We ran LC-ωPBE-D3(BJ)/SMD//B3LYP-D4 on the aqueous oxidation of the Ge-Ge bond of Ge(OGeH3)3-GeH3 (a cluster model of germanium under its native oxide) by H2O2 (with 3 extra water molecules treated explicitly, 1 mol L⁻¹ etchant, oxidation via a multistep mechanism) (remark: this method missed its lab check; ωB97M-V's barriers for Ge and SiGe are far above those from measured etch rates) and found that its overall free-energy barrier ΔG‡ (25 °C, largest climb from the reactants or any earlier minimum) is 142.4 kJ mol⁻¹ and its log10 of the per-bond transition state theory rate in s⁻¹ at 25 °C in 1 M etchant is -12.2.

We ran r2SCAN meta-GGA on an O atom (bonded to 2 Ga and 1 Zn at 1.84 to 1.95 Å) in a-Ga-Zn-O (cation ratio Ga:Zn = 1:1) (defect-free quenched configuration #5) (remark: such values missed their lab check; a learned potential made the glass) and found that its nuclear quadrupole coupling constant C_Q of ¹⁷O is 6.51 MHz and its EFG tensor asymmetry is 0.24.

When a 3-atom In cluster on bare β-Si<sub>3</sub>N<sub>4</sub>(0001) (energetically preferred flat adsorption geometry) is calculated with r²SCAN+rVV10 (remark: the surface is metastable, as it has a lower form), the shortest intracluster In–In distance is 2.89 Å, the nearest-neighbor distance to a surface N atom is 2.29 Å, the cluster net charge from Bader analysis is 1.53 e, the net spin magnetization of the cluster by Hirshfeld partitioning is 0.4 μB and the cluster–support adhesion energy, E<sub>adh</sub> (gas-phase cluster fixed in the adsorbed geometry as reference, positive for binding) is 6.51 eV.

We ran HSE06 on r²SCAN geometries on a Zn atom (bonded to 5 O at 1.95 to 2.20 Å) in amorphous oxide with a metal composition of In:Ga:Zn = 3:2:1 (defect-free quenched configuration #3) (remark: such values missed their lab check; a learned potential made the glass) and found that its zinc-67 quadrupolar coupling C_Q is -14.5 MHz.

We ran r²SCAN+rVV10 on perovskite SrZrO<sub>3</sub> with 1 Al and 1 Ta both substituting for Zr per 8 formula units (lowest-energy configuration in the search, zero-stress geometry, symmetry P-1) (remark: not checked against measurements) and found that its ECN of Zr is 6, its maximum displacement of zirconium atoms from their ideal sites is 0.00 Å, its average bond length at the Ta sites is 1.991 Å, its shortest bond distance involving tantalum is 1.987 Å, its ECN of Ta is 6 and its maximum displacement of tantalum atoms from their ideal sites is 0.00 Å.

We ran DFT (PBEsol) on W diffusion along the Σ9 (221)[1-10] symmetric tilt grain boundary in fcc Rh (remark: the same calculation in r2SCAN missed its lab check) and found that its E<sub>segr</sub> vs the solute in its ground-state site in bulk Rh (<0 = bound) is -0.17 eV.

When a nearest-neighbor Ta<sub>Hf</sub>–Sc<sub>Hf</sub> pair in hafnium zirconium oxide (HfZrO<sub>4</sub>) (space group Pc) (polar orthorhombic phase, Hf and Zr in alternate (001) planes, charge -1, spin 1/2, about C1 symmetry, nucleus: O with 2 Zr at 2.13 to 2.20 Å, 1 Sc at 2.15 Å and 1 Ta at 2.20 Å, 2.2 Å from the atom with the most spin) is calculated with HSE06 hybrid DFT, the ¹⁷O HFC principal value A<sub>ii</sub> (lowest in magnitude) is 3.47 MHz, the ¹⁷O A-tensor eigenvalue of intermediate magnitude is 4.77 MHz, the largest-magnitude principal value of the ¹⁷O hyperfine tensor is -6.68 MHz and the core spin-polarisation contribution to A<sub>iso</sub>(¹⁷O) is 1.58 MHz.

We ran HSE06 hybrid DFT on a nearest-neighbor C<sub>N</sub>–C<sub>B</sub> pair in h-BN (at the measured lattice, charge -1, spin 1/2, about C2v symmetry, nucleus: B with 3 N at 1.44 to 1.46 Å, 4.35 Å from the atom with the most spin) (remark: in a test radical the isotropic part was over 25% off the all-electron value) and found that its principal ¹¹B hyperfine coupling constant of smallest magnitude is 0.36 MHz, its middle ¹¹B hyperfine tensor eigenvalue (ordered by magnitude) is 1.10 MHz, its boron-11 HFC principal value (largest in magnitude) is 3.88 MHz and its core-polarization contribution to the ¹¹B isotropic hyperfine coupling constant is -1.86 MHz.

When an O atom (bonded to 4 In; 3.60 Å from the defect) at two interstitial H from a split H2 (charge 0; as one H on metal and a hydroxyl; the metals nearest to either H are In at 1.7 Å, In at 2.7 Å, In at 2.8 Å, In at 2.9 Å and In at 3.2 Å) in amorphous In<sub>2</sub>O<sub>3</sub> (a-In<sub>2</sub>O<sub>3</sub>) is calculated with r2SCAN meta-GGA (remark: not checked against measurements; a learned potential made the glass; includes a lasting rearrangement of the glass; with the core hole its sign may differ), the O 1s binding energy shift in the initial-state approximation, relative to the O mean in the pristine film is 0.13 eV and the change in the atom's initial-state O 1s binding energy on introducing the defect is -0.01 eV.

When a nearest-neighbor Si<sub>Al</sub>–C<sub>Al</sub> pair in alpha-Al<sub>2</sub>O<sub>3</sub> (space group R-3c) (ground-state structure at each charge state q) is calculated with DD-r²SCAN (remark: not checked against measurements), the (+/2+) double donor level above the valence band is 5.27 eV, the rate of change with pressure of E<sub>T</sub> − E<sub>V</sub> for the (+2/+1) level is -17 meV/GPa and the pressure coefficient of E<sub>C</sub> − ε(+2/+1) is 67 meV/GPa.

We ran r2SCAN meta-GGA on a nearest-neighbor Zn<sub>Ga</sub>–Sn<sub>In</sub> pair in indium gallium zinc oxide (InGaZnO<sub>4</sub>) (space group P2/m) (ordered cation arrangement, at the In site with 6 O nearest neighbours, mean distance 2.19 Å, net magnetization 1 μB in charge state +1 and 0 μB in charge state 0) (remark: one charge would lose its carrier to a band; this method missed its lab check) and found that its (0/+) donor level above the valence band is -0.05 eV and its (0/+) donor level below the conduction band is 1.85 eV.

When the ligand transfer F* + SiBr4 → Br* + SiFBr3, which hands Br to a top Mg atom (originally bonded to 5 F) on (110) MgF<sub>2</sub> surface (surface area of 1.58 nm² per cell) is calculated with rev-vdW-DF2//r²SCAN+rVV10 (remark: not checked against measurements; the ligand ends on another atom), the ΔE (most strongly bound state found → separated products) is 0.83 eV.

We ran r2SCAN meta-GGA on N on O's site next to Nb on Zr's site in monoclinic ZrO2 (space group P21/c) (charge 0, on the O site with 4 Zr at 2.15 to 2.27 Å, atom: N with 1 Nb at 1.95 Å and 3 Zr at 2.20 to 2.32 Å, part of the defect) and found that its net Bader charge on N in the ground state is -1.56 e.

When a-In-Sn-Zn-O (In:Sn:Zn = 1:1:1) containing an H_i defect (charge: 0, H–Zn bonds: 1.67 Å and 1.84 Å, nearest O to H: 2.38 Å) is calculated with r2SCAN meta-GGA (remark: a learned potential made the glass), the q<sub>Bader</sub>(H) is -0.20 e.

When the first intermediate of Si–O bond scission in Si(OH)F<sub>2</sub>-OSi(OH)<sub>3</sub> (SiO<sub>2</sub> cluster model) by aqueous H<sub>2</sub>F<sub>3</sub>⁻ (3 further explicit waters, etchant at 1 mol/L, associative path; at this point: adduct) is calculated with B3LYP-D4/C-PCM, the r(Si–O_leaving) is 1.652 Å.

We ran optB86b-vdW on r²SCAN geometries on iron diffusing interstitially in titanium aluminum carbide (Ti<sub>2</sub>AlC) (space group P6<sub>3</sub>/mmc) and found that its magnetic moment of Fe in the lowest-energy state is 1.26 μB.

We ran r²SCAN ΔSCF on HSE06 geometries on an O atom (bonded to 1 H at 0.98 Å and 2 Hf at 2.11 to 2.18 Å; bonded to the added H; 5.2 Å into the amorphous HfO2 from the interface) at interstitial H (charge +1; 5.7 Å into the amorphous HfO2 from the interface) in a stack of amorphous HfO2 on amorphous InGa3Zn2O8 (remark: atoms' shifts narrowly missed their lab check; one small model of the interface; includes a wider rearrangement of the stack) and found that its O 1s BE shift (reference: mean peak position inside the amorphous HfO<sub>2</sub>, defect absent) is 1.57 eV.

We ran PBEsol on r²SCAN geometries on Sc solute in palladium silicide (Pd<sub>2</sub>Si) (space group P-62m) (chemical-potential range limited by precipitation of the pure elements or by vacancies forming spontaneously, without other compounds as competing phases) (remark: the same calculation in r2SCAN missed its lab check) and found that its Pd-rich equilibrium activation enthalpy of diffusion via V_Pd, with its most stable site as the zero of energy is 4.42 eV and its activation energy for Pd-vacancy-mediated diffusion at equilibrium under Si-rich conditions, referenced to the most stable site is 1.82 eV.

When Cl<sub>i</sub> in 4H-SiC (space group P6<sub>3</sub>mc) (4H phase, 1 × 10^20 cm^-3 of defects with charge +1, ignoring scattering by free carriers, mean over crystal directions) is calculated with r²SCAN + T-matrix and Boltzmann transport (remark: this method missed its lab check on dopants that give free carriers; the defect's scattering is probably a little low), the lattice thermal conductivity κ<sub>L</sub> at 300 K with the defect modeled as a massless force-constant perturbation is 297 W m-1 K-1.

When Ta on Ga's site in zinc-blende GaP (space group F-43m) (charge 0, spin 1, about Td symmetry, nucleus: Ga with 4 P at 2.36 Å, 7.72 Å from the atom with the most spin, mean of 12 alike) is calculated with DD-PBE0 on HSE06 geometries, the net spin within the atom's Voronoi cell is 0.002 electrons.

When a C atom (in C2H6In; bonded to 3 H and In; one of 2 alike) of the adsorbed product of the step InMe3 → InMe2* + Me* on W(110), with half a layer of O in threefold hollows (2×1) (coverage 0.88 per nm²) is calculated with r²SCAN ΔSCF on r²SCAN+rVV10 geometries (remark: its lab check passed, but had no case like this; the product may have lower forms), the BE(C 1s) relative to the Fermi edge with single-line experimental calibration is 283.15 eV.

When an O vacancy near the interface of SiO2 on Si0.5Ge0.5(001) strained to Si (0.9 Å into the Si0.5Ge0.5 from interface 1, total charge 0, reaction: Si-Si + H2O → Si-OH + H-Si) is calculated with r²SCAN+rVV10 (remark: one path at one site in one model; the bonds that change differ from those named; not checked against measurements), the reverse reaction barrier is 1.49 eV.

When As-site Ga near the Al<sub>2</sub>O<sub>3</sub>/GaAs(001) interface with arsenic-terminated GaAs (1.5 Å into the GaAs from interface 2, the lower As-terminated (001) face of GaAs against Al2O3, at a site bonded to 1 Al + 1 As + 2 Ga) is calculated with HISS (remark: one site in one model; shallow levels aren't counted; includes a wider rearrangement of the stack), the stable charge state at the VBM of GaAs is 2 e and the stable charge state at the CBM of GaAs is -2 e.

We ran rev-vdW-DF2//r²SCAN+rVV10 on the reaction Ag(OCH3)* → Ag vacancy + Ag(OCH3)(g) at a top Ag atom (originally bonded to 4 Cl) on (100) AgCl surface (surface area of 1.81 nm² per cell) (remark: not checked against measurements; the whole slab distorted, so it may not be the real surface) and found that its etch product desorption energy is 2.64 eV.

We ran rev-vdW-DF2//r²SCAN+rVV10 on the reaction O-H* + Ti(OiPr)4 → O-Ti(OiPr)3* + iPrOH (first ligand exchange) on hydroxylated ZnO (wurtzite) (0001), 5.6 bridging OH/nm^2 (A = 1.08 nm² per surface cell) (remark: not checked against measurements; the polar slab has an unscreened field) and found that its reactant adsorption energy (negative if bound) is -2.15 eV, its reaction energy from separated reactants to separated products is -1.42 eV, its reaction energy to the adsorbed product state, referenced to the separated reactants, before desorption is -1.63 eV and its energy needed to release the adsorbed product into the gas phase is 0.21 eV.

We ran transition-state theory on rev-vdW-DF2//r²SCAN+rVV10 on the etch step (*O)3Si(OCH3) + H2O(g) → (*O)2Si(OCH3)(OH) + *OH (H2O breaking the Si-O back bond) on α-cristobalite SiO2(101) with 4.9 OCH3 per nm² (1.63 nm² cell) (remark: r2SCAN+rVV10 missed its lab check on barriers) and found that its log10(r/s⁻¹) for barrier crossing per vacant site from the gas at 1 Torr and 25 °C is -18.1, its log10(r/s⁻¹) for barrier crossing per vacant site from the gas at 1 Torr and 250 °C is -9.6, its log10(r/s⁻¹) for barrier crossing per vacant site from the gas at 1 Torr and 600 °C is -4.9, its log10(k/s⁻¹) for barrier crossing from the adsorbed state at 25 °C is -13.5, its log10(k/s⁻¹) for barrier crossing from the adsorbed state at 250 °C is -2.7 and its log10(k/s⁻¹) for barrier crossing from the adsorbed state at 600 °C is 3.0.

We ran HSE06 on r²SCAN geometries on a Zn atom (bonded to 4 O; to 5 O without the defect; 3.35 Å from the defect) at an O vacancy with one H 2.1 Å away (charge -1; as H on metal; the missing O was bonded to 2 Ga and 1 Zn; the metals nearest to the vacant site are Ga at 1.4 Å, Ga at 1.4 Å, Zn at 2.1 Å, In at 3.1 Å and Zn at 3.1 Å) in amorphous In-Ga-Zn oxide (In:Ga:Zn = 1:1:2) (remark: such values missed their lab check; a learned potential made the glass; metals trap two of the electrons, and in HSE06 such forms are almost never as stable as charge +1) and found that its zinc-67 quadrupolar coupling C_Q is -19.2 MHz.

When Ru(cymene)(chd) adsorbed on Ru(0001) precovered with 5.7 CO per nm² (1.59 nm² cell, chd: 1,3-cyclohexadiene, cymene: p-cymene) is calculated with rev-vdW-DF2, the q<sub>ads</sub> (Bader) is 0.22 e, the change in work function due to adsorption is -1.46 eV and the wavenumber of the stiffest harmonic adsorbate mode is 3098 cm-1.

We ran r²SCAN on HSE06 geometries on a nearest-neighbor Mn<sub>Ga</sub>–Cd<sub>Ga</sub> pair in gallium nitride (GaN) (charge +1, spin 1, about Cs symmetry, nucleus: N with 1 Mn at 1.74 Å, 2 Ga at 2.01 Å and 1 Cd at 2.28 Å, 1.74 Å from the atom with the most spin) and found that its ¹⁴N nuclear quadrupole coupling constant is 0.90 MHz and its net spin within the atom's Voronoi cell is 0.001 electrons.

When a Zn atom (with a share of the trapped electrons; neighbours O at 1.89, 1.96 and 2.49 Å; nearest metal Ga at 2.40 Å; 1.46 Å from the defect) at an O vacancy (charge 0; the missing O was bonded to 1 Ga and 2 Zn; nearest metals Zn at 1.5 Å, Ga at 1.7 Å, Zn at 1.9 Å, Ga at 3.2 Å and In at 3.6 Å) in amorphous oxide with a metal composition of In:Ga:Zn = 1:4:1 is calculated with r2SCAN meta-GGA (remark: not checked against measurements; a learned potential made the glass; includes a lasting rearrangement of the glass; with the core hole its sign may differ), the Zn 1s binding energy shift in the initial-state approximation, relative to the Zn mean in the pristine film is 1.37 eV and the change in the atom's initial-state Zn 1s binding energy on introducing the defect is 1.35 eV.

When an O atom (neighbours Ga at 1.90 Å (which has 4 O), Zn at 1.99 Å (4 O), Zn at 2.07 Å (4 O), Zn at 2.10 Å (4 O); 2.2 Å from the defect) at an O vacancy (charge +2; the missing O was bonded to 2 Ga and 1 Zn; nearest metals Ga at 2.0 Å, Zn at 2.5 Å, Zn at 3.1 Å, Ga at 3.2 Å and Zn at 3.4 Å) in amorphous oxide with a metal composition of In:Ga:Zn = 1:3:6 is calculated with HSE06 on r²SCAN geometries (remark: such values missed their lab check; a learned potential made the glass; includes a lasting rearrangement of the glass), the nuclear quadrupole coupling constant C_Q of ¹⁷O is -3.00 MHz and the EFG tensor asymmetry is 0.67.

When interstitial diffusion of H along the (101) twin boundary of MnP-type NiSi is calculated with RPBE (remark: not checked against measurements; some host atoms leave their sites in the lowest form), the segregation energy relative to the same defect in bulk NiSi (negative = favourable) is -0.68 eV.